First-principles data

La3CuSiSe7 (P63, #173) | r²SCAN | Frohlich mass (hole) 1.1 m_e | Frohlich mass (electron) 0.76 m_e
monoclinic HfO2 (P21/c) | r²SCAN | Frohlich mass (hole) 3.0 m_e | Frohlich mass (electron) 1.7 m_e